- SrMgCu2Ge2 [P-3m1]: DFT-r2SCAN interband ε2 (0.5 eV) 41, interband ε2 (0.75 eV) 21, interband ε2 (1 eV) 14, interband ε2 (1.25 eV) 15, interband ε2 (1.5 eV) 11, interband ε2 (2 eV) 5.9
- YbMnSi [Pnma]: DFT-r2SCAN field gradient Vzz (Mn) 1.50 ×10²¹ V/m², field gradient's asymmetry (Mn) 0.95, quadrupole coupling size (Mn) 12.0 MHz, highest NQR line (Mn) 3.19 MHz, field gradient Vzz (Si) 1.37 ×10²¹ V/m², field gradient's asymmetry (Si) 0.46
- C13H14N2 [P-1]: r²SCAN+rVV10 mean electron effective mass 3.20 m_e
- Ba2MgAu6Al [R-3m]: DFT-r2SCAN shear modulus 16.1 GPa, Young's modulus 44.3 GPa, Poisson ratio 0.38, density 9.97 g/cm³, hydrostatic bulk modulus 61.2 GPa, universal anisotropy index 1.7
- scheelite-type sodium bismuth double tungstate [I-4]: DFT-r2SCAN bulk over shear modulus 2.50, longitudinal sound speed 4.01 km/s, transverse sound speed 2.05 km/s, mean sound speed 2.29 km/s, Debye temperature 289 K, minimum lattice thermal conductivity 0.81 W/(m K)
- Ca3Cu2O4F2 [I4/mmm]: r²SCAN+U field gradient Vzz (Cu) -5.41 ×10²¹ V/m², field gradient's asymmetry (Cu) 0.00, quadrupole coupling size (Cu) 28.8 MHz, highest NQR line (Cu) 14.4 MHz, field gradient Vzz (O) 9.66 ×10²¹ V/m², field gradient's asymmetry (O) 0.38
- CsTlIBr [R3m]: r²SCAN+SOC valence spin splitting 84 meV, valence spin splitting coefficient α 0.48 eV Å, conduction spin splitting 0.00 meV
- Na3Bi2InS6 [C2/m]: r²SCAN shifted to the HSE06 gap+SOC computed onset above band gap 0.29 eV, onset of direct absorption at 10 per μm 2.46 eV, direct absorption at 589 nm 0.00 per μm, efficiency of an ideal solar cell 0.5 μm thick by direct absorption 15.2 %